Compound & Case & Functional & Remark & Result \\
\hline
Ca-Ta co-doped h-BN-like AlN (8.33% Ca, 4.17% Ta of cation sites), constrained to be planar & unstressed, disorder represented by a single Al$_{42}$Ca$_{4}$Ta$_{2}$N$_{48}$ quasirandom cell & r²SCAN & not checked against measurements & ΔE relative to wurtzite 196.9 meV per formula unit \\
amorphous InGaZnO$_{4}$ (bare surface) & etch step SF4(g) → F (on 1 Ga) + SF3 (on 1 O) (SF4 breaking its S-F bond), 1.16 nm² surface cell & HSE06-D3(BJ)//r2SCAN+rVV10 & not checked against measurements; one patch of a glass that a learned potential made & pre-reaction adsorption energy (negative = favorable) -0.56 eV; product energy minus the sum of the isolated reactant energies -1.59 eV \\
amorphous phase of In-Ga-Zn-O with 2:3:1 cation stoichiometry & O atom (bonded to 2 In and 2 Ga; 3.30 Å from the defect) at interstitial H (charge -1; as a hydroxyl; nearest metals Ga at 2.5 Å, In at 2.5 Å, Ga at 2.6 Å, Ga at 3.0 Å and Ga at 3.0 Å) & LAK on r2SCAN geometries & such values missed their lab check; a learned potential made the glass; it may ionize in a larger cell; metals trap two of the electrons, and in HSE06 such forms are almost never as stable as charge +1 & ¹⁷O NMR quadrupolar coupling parameter C_Q 3.63 MHz \\
Al-doped polar orthorhombic HfO$_{2}$ (Pca2₁) with Al on 6.25% of cation sites and charge-compensating vacancies on 1.56% of O sites & Hf$_{30}$Al$_{2}$O$_{63}$ SQS (one configuration), (001) film, in-plane strain -2% biaxial, single domain, long axis labelled 1, polarization axis labelled 3 with its sense taken from the fluorite parent & r²SCAN & not checked against measurements & elastic constant C$_{11}$ 403 GPa; elastic constant C$_{22}$ 418 GPa; elastic constant C$_{33}$ 439 GPa; elastic constant C$_{23}$ 154 GPa; elastic constant C$_{13}$ 116 GPa; elastic constant C$_{12}$ 183 GPa \\